Crystal & Space group & Functional & Result & observed \\
\hline
Sm$_{3}$TiBi$_{5}$ & P6$_{3}$/mcm & r2SCAN+rVV10 & density 10.28 g/cm³; energy above competing phases 29 meV/atom; states at Fermi level 0.33 per eV per atom & - \\
OsPS & P2$_{1}$/c & r2SCAN meta-GGA & density 9.12 g/cm³; cohesive energy 5.46 eV/atom & density 9.24 g/cm³ (arsenopyrite type, 298 K, X-ray density) \\
LaAlN$_{2}$ & I$\bar{4}$2d & r2SCAN+rVV10 & density 5.77 g/cm³; energy above competing phases 169 meV/atom; cohesive energy 5.88 eV/atom & - \\
Li$_{2}$CuBN$_{2}$ & P4$_{2}$/mnm & r2SCAN meta-GGA & density 3.32 g/cm³; cohesive energy 4.46 eV/atom & - \\
Rb$_{2}$LiAlF$_{6}$ & P$\bar{3}$m1 & r2SCAN meta-GGA & density 3.63 g/cm³ & - \\
LiFe$_{6}$PdN$_{2}$ & Immm & r2SCAN meta-GGA & density 7.11 g/cm³; cohesive energy 4.48 eV/atom; states at Fermi level 0.24 per eV per atom & - \\
BaSn$_{2}$Cl$_{6}$ & C2/m & optB86b-vdW & density 3.65 g/cm³; energy above competing phases 62 meV/atom & - \\
WTe & P6$_{3}$/m & r2SCAN+rVV10 & density 9.48 g/cm³; energy above competing phases 55 meV/atom; cohesive energy 5.48 eV/atom; states at Fermi level 0.55 per eV per atom & - \\
Rb$_{3}$CrSe$_{4}$ & Fmm2 & r2SCAN meta-GGA & density 3.73 g/cm³; energy above competing phases 89 meV/atom; cohesive energy 2.99 eV/atom; states at Fermi level 0.69 per eV per atom & - \\
silver(I) oxalate (AgCO$_{2}$) & P2$_{1}$/c & r2SCAN+rVV10 & density 5.42 g/cm³; energy above competing phases 177 meV/atom; cohesive energy 5.01 eV/atom & - \\
Li$_{7}$V$_{2}$F$_{11}$ & C2/m & r2SCAN+U & density 3.13 g/cm³ & - \\
PtSbAs & P2$_{1}$3 & DFT (PBE) & density 10.36 g/cm³; energy above competing phases 17 meV/atom; cohesive energy 4.21 eV/atom; states at Fermi level 0.03 per eV per atom & - \\